At the HSE06 on r2SCAN geometries level, an O vacancy holding one H (charge 0; as H on metal; the missing O was bonded to 3 Ga; nearest metals Ga at 2.0 Å, Ga at 2.1 Å, Ga at 2.1 Å, Ga at 3.0 Å and Ga at 3.2 Å) in amorphous Ga2O3 (remark: not checked against measurements; a learned potential made the glass; this form is never the stable one in HSE06) shows a standard deviation of the whole ESR pattern from In, Ga and H hyperfine splittings of 142.4 mT, a standard deviation of the whole ESR pattern from In, Ga and H hyperfine splittings (without the nucleus that adds most) of 3.8 mT and a participation ratio of the spin (as a share of a cell of about 180 atoms) of 0.021. At the LAK on r2SCAN geometries level, an O vacancy (charge +1; the missing O was bonded to 3 Ga; nearest metals Ga at 2.1 Å, Ga at 2.5 Å, Ga at 2.6 Å, Zn at 2.7 Å and Ga at 3.5 Å) in amorphous multicomponent oxide with In, Ga and Zn cations in a mole ratio of 1:3:2 (remark: not checked against measurements; a learned potential made the glass; this form is never the stable one in HSE06) shows a standard deviation of the whole ESR pattern from In, Ga and H hyperfine splittings of 82.2 mT, a standard deviation of the whole ESR pattern from In, Ga and H hyperfine splittings (without the nucleus that adds most) of 19.3 mT and a participation ratio of the spin (as a share of a cell of about 170 atoms) of 0.043. According to HSE06 on r2SCAN geometries, an O vacancy with one H 3.6 Å away (charge 0; as H on metal; the missing O was bonded to 4 In; the metals nearest to the vacant site are In at 2.0 Å, In at 2.2 Å, In at 2.4 Å, In at 2.5 Å and In at 3.5 Å) in amorphous In-Zn oxide (In:Zn = 5:1) (remark: not checked against measurements; a learned potential made the glass; it may ionize in a larger cell; this form is never the stable one in HSE06) has a standard deviation of the whole ESR pattern from In, Ga and H hyperfine splittings of 187.8 mT, a standard deviation of the whole ESR pattern from In, Ga and H hyperfine splittings (without the nucleus that adds most) of 98.3 mT and a participation ratio of the spin (as a share of a cell of about 170 atoms) of 0.090. At the LAK on r2SCAN geometries level, an O vacancy holding one H (charge 0; as H on metal; the missing O was bonded to 1 In and 2 Ga; nearest metals Ga at 1.7 Å, In at 2.1 Å, Ga at 2.4 Å, In at 3.0 Å and Ga at 3.6 Å) in amorphous indium gallium oxide with an atomic In:Ga ratio of 1:2 (remark: not checked against measurements; a learned potential made the glass; it may ionize in a larger cell; this form is never the stable one in HSE06) shows a standard deviation of the whole ESR pattern from In, Ga and H hyperfine splittings of 627.8 mT, a standard deviation of the whole ESR pattern from In, Ga and H hyperfine splittings (without the nucleus that adds most) of 61.6 mT and a participation ratio of the spin (as a share of a cell of about 180 atoms) of 0.030. According to r2SCAN meta-GGA, an O vacancy holding one H (charge 0; as H on metal; the missing O was bonded to 3 In and 1 Zn; nearest metals In at 1.9 Å, In at 2.4 Å, Zn at 2.5 Å, In at 2.6 Å and Zn at 3.6 Å) in amorphous multicomponent oxide with In, Ga and Zn cations in a mole ratio of 4:2:3 (remark: not checked against measurements; a learned potential made the glass; it may ionize in a larger cell; this form is never the stable one in HSE06) has a standard deviation of the whole ESR pattern from In, Ga and H hyperfine splittings of 680.9 mT, a standard deviation of the whole ESR pattern from In, Ga and H hyperfine splittings (without the nucleus that adds most) of 26.4 mT and a participation ratio of the spin (as a share of a cell of about 170 atoms) of 0.026. At the r2SCAN meta-GGA level, an O vacancy holding one H (charge 0; as H on metal; the missing O was bonded to 2 Ga and 1 Zn; nearest metals Ga at 1.8 Å, Ga at 1.8 Å, Zn at 1.9 Å, Zn at 3.3 Å and Zn at 3.4 Å) in amorphous gallium zinc oxide with an atomic Ga:Zn ratio of 1:5 (remark: not checked against measurements; a learned potential made the glass; it may ionize in a larger cell; this form is never the stable one in HSE06) shows a standard deviation of the whole ESR pattern from In, Ga and H hyperfine splittings of 116.0 mT, a standard deviation of the whole ESR pattern from In, Ga and H hyperfine splittings (without the nucleus that adds most) of 3.1 mT and a participation ratio of the spin (as a share of a cell of about 150 atoms) of 0.031. At the LAK on r2SCAN geometries level, an O vacancy with one H 3.6 Å away (charge 0; as H on metal; the missing O was bonded to 1 In, 2 Ga and 1 Zn; the metals nearest to the vacant site are Ga at 1.8 Å, Zn at 2.7 Å, Ga at 3.0 Å, Ga at 3.4 Å and Ga at 3.7 Å) in low-density amorphous structure of InGaZnO4 at 4.75 grams per cubic centimetre (remark: not checked against measurements; a learned potential made the glass; this form is never the stable one in HSE06) shows a standard deviation of the whole ESR pattern from In, Ga and H hyperfine splittings of 173.9 mT, a standard deviation of the whole ESR pattern from In, Ga and H hyperfine splittings (without the nucleus that adds most) of 3.3 mT and a participation ratio of the spin (as a share of a cell of about 170 atoms) of 0.017. At the r2SCAN meta-GGA level, an O vacancy with one H 2.9 Å away (charge 0; as H on metal; the missing O was bonded to 2 In, 1 Ga and 1 Zn; the metals nearest to the vacant site are Ga at 1.6 Å, In at 2.2 Å, In at 2.3 Å, Zn at 2.4 Å and Ga at 3.2 Å) in amorphous In-Ga-Zn oxide (In:Ga:Zn = 3:1:1) (remark: not checked against measurements; a learned potential made the glass; the structure isn't a minimum in HSE06; it may ionize in a larger cell; this form is never the stable one in HSE06) shows a standard deviation of the whole ESR pattern from In, Ga and H hyperfine splittings of 100.6 mT, a standard deviation of the whole ESR pattern from In, Ga and H hyperfine splittings (without the nucleus that adds most) of 15.3 mT and a participation ratio of the spin (as a share of a cell of about 170 atoms) of 0.034. According to HSE06 on r2SCAN geometries, an O vacancy holding one H (charge 0; as H on metal; the missing O was bonded to 2 Ga and 1 Zn; nearest metals Zn at 1.6 Å, Ga at 2.0 Å, Ga at 2.6 Å, Ga at 3.2 Å and Zn at 3.2 Å) in amorphous Ga-Zn oxide (Ga:Zn = 1:2) (remark: not checked against measurements; a learned potential made the glass; it may ionize in a larger cell; this form is never the stable one in HSE06) has a standard deviation of the whole ESR pattern from In, Ga and H hyperfine splittings of 75.7 mT, a standard deviation of the whole ESR pattern from In, Ga and H hyperfine splittings (without the nucleus that adds most) of 4.5 mT and a participation ratio of the spin (as a share of a cell of about 160 atoms) of 0.043. At the HSE06 on r2SCAN geometries level, an O vacancy holding one H (charge 0; as H on metal; the missing O was bonded to 1 In and 3 Zn; nearest metals Zn at 1.9 Å, Zn at 2.2 Å, Zn at 2.2 Å, In at 2.7 Å and Zn at 3.1 Å) in amorphous In-Zn oxide (In:Zn = 1:5) (remark: not checked against measurements; a learned potential made the glass; it may ionize in a larger cell; this form is never the stable one in HSE06) shows a standard deviation of the whole ESR pattern from In, Ga and H hyperfine splittings of 271.9 mT, a standard deviation of the whole ESR pattern from In, Ga and H hyperfine splittings (without the nucleus that adds most) of 12.4 mT and a participation ratio of the spin (as a share of a cell of about 150 atoms) of 0.057. At the r2SCAN meta-GGA level, an O vacancy (charge +1; the missing O was bonded to 3 Ga; nearest metals Ga at 1.9 Å, Ga at 2.1 Å, Ga at 2.9 Å, Ga at 3.0 Å and Zn at 3.5 Å) in amorphous gallium zinc oxide with an atomic Ga:Zn ratio of 5:1 (remark: not checked against measurements; a learned potential made the glass; this form is never the stable one in HSE06) shows a standard deviation of the whole ESR pattern from In, Ga and H hyperfine splittings of 106.3 mT, a standard deviation of the whole ESR pattern from In, Ga and H hyperfine splittings (without the nucleus that adds most) of 11.9 mT and a participation ratio of the spin (as a share of a cell of about 170 atoms) of 0.029. According to LAK on r2SCAN geometries, an O vacancy holding one H (charge 0; as H on metal; the missing O was bonded to 4 In; nearest metals In at 1.9 Å, In at 2.0 Å, In at 2.5 Å, In at 2.9 Å and In at 4.1 Å) in amorphous In-Ga-Zn oxide (In:Ga:Zn = 10:1:1) (remark: not checked against measurements; a learned potential made the glass; it may ionize in a larger cell; this form is never the stable one in HSE06) has a standard deviation of the whole ESR pattern from In, Ga and H hyperfine splittings of 262.3 mT, a standard deviation of the whole ESR pattern from In, Ga and H hyperfine splittings (without the nucleus that adds most) of 183.5 mT and a participation ratio of the spin (as a share of a cell of about 180 atoms) of 0.058. According to LAK on r2SCAN geometries, an O vacancy with one H 4.7 Å away (charge 0; as H on metal; the missing O was bonded to 1 In and 2 Zn; the metals nearest to the vacant site are In at 1.6 Å, Zn at 2.2 Å, Zn at 2.4 Å, Zn at 3.1 Å and Ga at 3.4 Å) in amorphous multicomponent oxide with In, Ga and Zn cations in a mole ratio of 1:1:2 (remark: not checked against measurements; a learned potential made the glass; it may ionize in a larger cell; this form is never the stable one in HSE06) has a standard deviation of the whole ESR pattern from In, Ga and H hyperfine splittings of 347.9 mT, a standard deviation of the whole ESR pattern from In, Ga and H hyperfine splittings (without the nucleus that adds most) of 27.3 mT and a participation ratio of the spin (as a share of a cell of about 160 atoms) of 0.046.